DFT results

AgCuAs2S2 in Pmn2_1, uniaxial [100] strain of -1% | DFT-PBEsol | mean atomic volume: 20.7 Å³ per atom
AuZn3B in P6/mmm, at 6 GPa | DFT-PBE | mean atomic volume: 13.3 Å³ per atom